DFT results

* CdSb-type zinc monoarsenide, substitutional oxygen on the arsenic site (OAs): r²SCAN with HSE06 band edges transition level (1-/1+) above E_v 0.27 eV, transition level (1-/1+) below E_c 0.63 eV
* monoclinic Y₂(CN₂)₃ (yttrium carbodiimide) (C2/m), substitutional magnesium on the yttrium site (MgY): HSE06 hybrid DFT (remark: further charges may be stable) acceptor level (1-/0) above E_v 0.61 eV, acceptor level (1-/0) below E_c 2.96 eV
* α-MoO3 (Pnma), interstitial Mo, in equilibrium with the phases into which the crystal would decompose: r²SCAN+rVV10 with HSE06 band edges (remark: further charges may be stable) formation energy for E_F in the middle of the band gap 2.73 eV
* wurtzite gallium nitride (P6₃mc), carbon–carbon defect pair (CN–CN): r2SCAN meta-GGA lowest energy found at a separation of 4.5 Å relative to the nearest-neighbor pair (charge state -2) -0.19 eV
* monoclinic Sn₂P₂S₆ (tin thiohypodiphosphate) (P2₁/c), (0 0 1) slab, S termination above Sn: r2SCAN meta-GGA γ_surf 0.13 J/m2
* monoclinic HfAu₄In(0 0 1) (C2/m), Au termination above Au and Hf and, on the other side, In termination above Au: r2SCAN meta-GGA avg. surface energy γ_s 0.94 J/m2, mean surface stress (f_xx + f_yy)/2 (tension positive) 1.4 N/m
* pseudobrookite-type magnesium dititanate, hydrogen interstitial (Hᵢ): r²SCAN with HSE06 band edges (remark: further charges may be stable) donor level (0/1+) above E_v 3.85 eV, donor level (0/1+) below E_c 0.63 eV
* orthorhombic Hg₂GeO₄ (Fddd), germanium on the mercury site (GeHg): DD-RSH-CAM (remark: further charges may be stable) double donor level (1+/2+) above E_v 2.99 eV, double donor level (1+/2+) below E_c 0.18 eV, donor level (0/1+) above E_v 3.13 eV, donor level (0/1+) below E_c 0.04 eV
* ZrNiAl (P-62m), (11-21) surface, ending in 2 Ni over 2 Zr: r2SCAN meta-GGA vacuum work function 4.02 eV
* Na2Se2 (P63/mmc), (10-10) surface, ending in Na (out of NaSe2) over 2 Se (out of NaSe2) and 2 Na, from the bulk band edges: r²SCAN+rVV10 electron affinity (EA) 2.64 eV
* monoclinic C₂H₉BKN (P2₁/c), boron vacancy (VB): HSE06 hybrid DFT donor level (0/1+) above E_v 3.10 eV, donor level (0/1+) below E_c 1.92 eV, acceptor level (1-/0) above E_v 3.98 eV, acceptor level (1-/0) below E_c 1.04 eV
* tetragonal LaY₄In₅(1 0 0) (P4/mmm), LaY₄ termination above 5 In: r2SCAN meta-GGA vacuum work function 3.28 eV
* HfGeO4 (I41/a), (110) surface, ending in O over O and HfGe, from the bulk band edges: r2SCAN meta-GGA electron affinity (EA) 2.91 eV
* triclinic ordered In₀.₅Ga₁.₅O₃ (P-1): r2SCAN meta-GGA minimum Ga–O interatomic distance 1.83 angstrom, minimum In–O interatomic distance 2.11 angstrom
* rock-salt BaTe (Fm-3m), (100) surface, ending in BaTe over BaTe, from the bulk band edges: HSE06 hybrid DFT electron affinity (EA) 2.48 eV; vs measured: BaTe (cubic, Fm-3m): electron affinity 1.43 eV (298 K)
* Y1.25Sc0.75O3 (Ia-3), random alloy: r2SCAN meta-GGA heat of formation -3.84 eV atom⁻¹
* tetragonal AgIn₂AsS₂(1 0 0) (I-4m2), AgIn₂AsS₂ termination above AgIn₂AsS₂: r²SCAN+rVV10 γ_surf 0.63 J/m2
* wurtzite cadmium sulfide (P6₃mc), cadmium vacancy (VCd): r²SCAN+rVV10 with HSE06 band edges E_ZPL (electron capture, initial charge -1) 1.13 eV, relaxation energy for electron capture in charge state -1 0.47 eV, average phonon energy ⟨ħω⟩ for electron trapping at a defect of charge -1 17 meV, lower limit on the Huang–Rhys factor for electron capture by a center of charge -1 27.0, classical electron capture barrier for charge state -1 0.23 eV, luminescence band maximum for radiative capture of an electron by the defect with charge -1 0.66 eV
* hexagonal ZnTe (zinc telluride) (P6₃mc), zinc vacancy (VZn), Wyckoff 2b, x = 1/3, y = 2/3, z = 0.12, at the chemical potential limit most favourable to the defect: r²SCAN+rVV10 with HSE06 band edges (remark: further charges may be stable) formation energy for E_F in the middle of the band gap 0.17 eV
* C15 TmIr₂(1 1 1), Ir termination above Tm and, on the other side, Tm termination above 3 Ir: r2SCAN meta-GGA avg. surface energy γ_s 2.30 J/m2, mean surface stress (f_xx + f_yy)/2 (tension positive) 3.2 N/m
* monoclinic hafnium oxide, indium–sulfur defect pair (InHf–SO): PBE0 (remark: In_Hf–S_O(+7) may not be converged; the host may rearrange around In_Hf(+1); the host may rearrange around S_O(+6); S_O(+6) may not be converged; a level of In_Hf–S_O may be missing) E_bind for In_{Hf}¹⁺ + S_{O}⁶⁺ ⇌ (In_{Hf}–S_{O})⁷⁺ (energy released on pairing) 1.87 eV
* rhombohedral Zr₆ON(0001) (R-3), 3 Zr termination above N: r2SCAN meta-GGA vacuum work function 4.26 eV
* Sc4O5 (I4/m), (001) surface, ending in Sc4O5 over Sc4O5: r2SCAN meta-GGA direction-averaged surface stress (tensile positive) 2.4 N/m
* monoclinic CuPt₂S₄ (P2/m), hydrogen interstitial (Hᵢ), growth conditions giving the lowest defect formation energy: r²SCAN with HSE06 band edges formation energy for E_F in the middle of the band gap 0.96 eV
* cubic calcium fluoride, substitutional terbium on the calcium site (TbCa), growth conditions giving the lowest defect formation energy: r²SCAN with HSE06 band edges (remark: further charges may be stable) formation energy for E_F in the middle of the band gap -2.59 eV
* α-SrCr₂O₄, neutral strontium vacancy (VSr), lattice site 2a (0.25 0.25 0.14), μ_Sr at the Sr-rich limit: r²SCAN+U total magnetic moment change ΔM 0.0 μB
* hexagonal Sc₅Sn₃Si(10-11) (P6₃/mcm), Sn termination above Sc: r2SCAN meta-GGA vacuum work function 3.68 eV
* monoclinic PdSeO₃ (palladium selenite) (P2₁/m), substitutional carbon on the oxygen site (CO), 2e site (0.29, 0.25, 0.94), in equilibrium with the decomposition products of the host: r²SCAN+rVV10 with HSE06 band edges (remark: further charges may be stable) formation energy for E_F in the middle of the band gap 5.31 eV
* monoclinic Ca₂P₂S₆ (P2₁/c), hydrogen interstitial (Hᵢ): r²SCAN with HSE06 band edges (remark: further charges may be stable) transition level (1-/1+) above E_v 2.34 eV, transition level (1-/1+) below E_c 1.89 eV
* Cr7(PO4)6 (P-1), (010) surface, ending in O (out of CrO3) over CrO2 (out of CrO3) and P: r²SCAN+U change in distance of the outermost O atoms from the slab midplane on relaxation -0.12 angstrom
* cubic Na₁₁Li₅Ba₁₄N₆(1 1 1) (F-43m), Na termination above 3 Na: r2SCAN meta-GGA vacuum work function 2.67 eV
* monoclinic Sb₂S₃ (antimony trisulfide) (C2/m), antimony on the sulfur site (SbS), lattice site 4i, frac. coords [0.43, 0, 0.15]: r²SCAN+rVV10 with HSE06 band edges transition level (1-/1+) above E_v 1.26 eV, transition level (1-/1+) below E_c 0.50 eV